Ge(111), with one H on each top Ge atom, after adsorbing 4.8 HCl per nm², 1.25 nm² cell
functional: r2SCAN+rVV10
remark: a rebuilt layer, which a real surface needn't reach; from a provisional projection
Cl-Ge ICOHP (avg.), added Cl attached to 1 Ge: -5.96 eV
mean chlorine–germanium bond order (ICOBI) for added chlorine bound to 1 Ge: 0.84

the gas-phase insertion SiBr4 + GeH2 → GeH2BrSiBr3
functional: transition-state theory with Eckart tunneling on CCSD(T)//ωB97X-D3(BJ)
remark: the same calculation in ωB97M-V missed its lab check on rates; overstated, as the saddle lies below the reactants; may be far slower at low pressure; its basis overbinds saddles with such heavy atoms, so the barrier is probably too low
log10 of the bimolecular rate constant in cm³/(molecule·s) at 100 °C (high-pressure limit): -14.2
log10 of the bimolecular rate constant in cm³/(molecule·s) at 200 °C (high-pressure limit): -14.1
log10 of the bimolecular rate constant in cm³/(molecule·s) at 300 °C (high-pressure limit): -14.0
log10 of the bimolecular rate constant in cm³/(molecule·s) at 400 °C (high-pressure limit): -13.9

clean Pd(111), F atom (bonded to 3 Pd of the surface) of reacted NF3 (split into F2N (on Pd) and F (on Pd)), areal coverage of 0.95 per square nanometer
functional: r2SCAN ΔSCF on r2SCAN+rVV10 geometries
remark: its lab check passed, but had no case like this; other products may be lower
F 1s BE (vs. E_F, one-point calibration to experiment): 682.01 eV

oxidation of the silicon model compound Si(SiH₃)(OH)₂–H at the Si–H bond with ClO⁻ in water, explicit solvation by 3 extra waters, 1 molar etchant, oxidation in more than one elementary step
functional: ωB97M-V/C-PCM//B3LYP-D4
remark: this method missed its lab check; only the oxidant's O transfer was searched, and its Cl transfer may be much faster
ΔG‡(25 °C, largest rise from reactants or any earlier minimum): 61.3 kJ mol⁻¹
log10 of the Eyring rate constant per bond (s⁻¹) at 25 °C and 1 M etchant: 2.0

oxygen-vacancy–hydrogen complex near the interface of Al₂O₃-capped GaN(0001), 4.8 Å deep in a-Al₂O₃ on Ga-face GaN (0001), interface 1
functional: hybrid DFT (HSE06)
remark: one site in one model; one charge is only metastable; the glass itself may hold the carrier; includes a wider rearrangement of the stack; this method missed its lab check
E_t − E_v (+1/-1), GaN: 3.46 eV

bare 4H-SiC(11-20), surface Si atom (bonded to H and 3 C; level with the adsorbate-free surface's top heavy atom) beside reacted SiH4 (split into SiH3 (on C) and H (on Si)), coverage 0.93 per nm²
functional: r2SCAN ΔSCF on r2SCAN+rVV10 geometries
remark: its lab check passed, but had no case like this; other products may be lower
binding energy E_b of the silicon 2p3/2 level with respect to the vacuum level of the surface without adsorbates (calibrated to one measured line): 105.38 eV
E_B(Si 2p3/2) − E_B(substrate Si 2p3/2): -0.15 eV
initial-state component of the Si 2p3/2 binding energy shift with respect to the substrate line: -0.44 eV
final-state component of the Si 2p3/2 CLS (referenced to the substrate line): 0.29 eV

cubic ordered In₀.₇₅Al₀.₂₅As (P4̄3m), Pdᵢ center, ordered alloy
functional: r2SCAN+rVV10 with HSE06 band edges
remark: a lower state may be missing
zero-phonon transition energy for electron capture by the q = +1 defect: 0.84 eV
structural relaxation energy after a defect of charge +1 captures an electron: 0.14 eV
mean phonon energy ħω for electron capture at q = +1: 24 meV
classical barrier height E_b for radiationless electron capture at defect charge +1: 0.90 eV
emission linewidth at 300 K for electron capture by the +1 charge state: 0.21 eV

amorphous In-Zn oxide (In:Zn = 2:1), H atom (neighbours In at 1.77 Å (which has 4 O), In at 2.41 Å (3 O); nearest O at 2.43 and 2.69 Å) at an O vacancy with one H 2.8 Å away (charge -1; as H on metal; the missing O was bonded to 3 In; the metals nearest to the vacant site are In at 1.4 Å, Zn at 2.0 Å, Zn at 2.4 Å, In at 2.5 Å and Zn at 3.2 Å)
functional: DFT (r2SCAN)
remark: such values missed their lab check, which had only other elements; a learned potential made the glass; the structure isn't a minimum in HSE06; it may ionize in a larger cell; metals trap two of the electrons, and in HSE06 such forms are almost never as stable as charge +1
²H quadrupolar coupling constant (C_Q): 0.048 MHz
asymmetry η_Q of the quadrupole coupling tensor: 0.21

wurtzite GaN (P63mc), B on Ga's site next to In on Ga's site, in its lowest form at each charge
functional: DD-r2SCAN
remark: not checked against measurements
(+1/0) CTL above the VBM: 0.40 eV
∂(ε(+1/0) − E_VBM)/∂P: -43 meV/GPa
shift per unit pressure of the (+1/0) trap depth measured from the conduction band edge, E_C − E_T: 81 meV/GPa

a single Os adatom on Hf(0001)
functional: transition-state theory on PBEsol
remark: the same calculation in r2SCAN+rVV10 missed its lab check on barriers
per-path rate constant for hopping in the lowest-barrier direction at 25 °C: 1e+06 s⁻¹
per-path rate constant for hopping in the lowest-barrier direction at 100 °C: 2e+07 s⁻¹
per-path rate constant for hopping in the lowest-barrier direction at 250 °C: 6.2e+08 s⁻¹
per-path rate constant for hopping in the lowest-barrier direction at 400 °C: 4.1e+09 s⁻¹

rutile SnO₂, Ir_Sn center, charge +1, spin 1, about D2h symmetry, nucleus: Sn with 6 O at 2.06 to 2.08 Å, 5.87 Å from the atom with the most spin, mean of 4 alike
functional: PBEsol on HSE06 geometries
remark: the isotropic part lacks core polarization
¹¹⁹Sn isotropic hyperfine parameter: 2.60 MHz
¹¹⁹Sn dipolar hyperfine coupling T (A∥ = a_iso + 2T): -0.51 MHz

vdW heterobilayer (top layer CdCl₂, bottom layer ZrSe₂, 0° twist, AbC BcA stacking), stacking order: bottom → top, anions: uppercase, in-plane lattices: strained to match
functional: HSE06-D3(BJ) on r2SCAN+rVV10 geometries
remark: not checked against measurements; sensitive to the layer spacing, which this method didn't relax
E − E(AbC AbC): 13.78 meV per unit cell

a-In–Ga–Zn–O with cation ratio In:Ga:Zn = 1:1:2, O atom (bonded to 1 In, 1 Ga and 2 Zn; 3.69 Å from the defect) at interstitial H (charge +1; as a hydroxyl; nearest metals In at 2.7 Å, In at 2.8 Å, Zn at 2.9 Å, Zn at 2.9 Å and Ga at 3.1 Å)
functional: DFT (r2SCAN)
remark: not checked against measurements; a learned potential made the glass; without the cell's charged background, about 0.2 eV higher per unit of positive charge; with the core hole its sign may differ
initial-state contribution to the O 1s binding energy shift from the average over O atoms in the defect-free film: -0.30 eV
initial-state O 1s core-level binding energy shift relative to the same atom in the defect-free structure: 0.00 eV

amorphous In-Ga-Zn oxide (In:Ga:Zn = 4:2:3), In atom (bonded to 5 O; 3.99 Å from the defect) (the higher in coupling of 2 such) at an O vacancy with one H 2.2 Å away (charge -1; as H on metal; the missing O was bonded to 1 In, 1 Ga and 2 Zn; the metals nearest to the vacant site are Zn at 1.4 Å, Ga at 1.5 Å, Zn at 2.0 Å, In at 2.4 Å and Zn at 3.4 Å)
functional: LAK on r2SCAN geometries
remark: such values missed their lab check, which had only other elements; a learned potential made the glass; it may ionize in a larger cell; metals trap two of the electrons, and in HSE06 such forms are almost never as stable as charge +1
quadrupole coupling constant C_Q of ¹¹⁵In: 264 MHz

reaction Ru(PhEt)(chd)* → Ru(cyclo[C(CH2CH2)CHCHCHCHCH])(chd)* + H* on Ru(10-15) precovered with 11.8 H per nm², 1.69 nm² cell, PhEt: ethylbenzene, chd: 1,3-cyclohexadiene
functional: optB88-vdW//rev-vdW-DF2
remark: the same calculation in rev-vdW-DF2 missed its lab check on clean surfaces' barriers; an adsorbate's ring lies on the surface, and has nearly left its metal
reaction barrier measured from the adsorbed reactant: 0.96 eV

monoclinic HfO₂ (P2₁/c), (Ti_Hf–Sr_Hf) defect complex, charge-state-specific ground-state geometry
functional: DD-r2SCAN
remark: the pair may not be bound; the supercell may bias an open shell's anisotropy; not checked against measurements
rate of change of the formation energy with equibiaxial tensile strain in (001), charge -3, Fermi level at the top of the valence band: -300 meV/%
∂E_form/∂ε for [100] uniaxial loading with free lateral relaxation, tensile strain positive, charge -3, Fermi energy at the VBM: -218 meV/%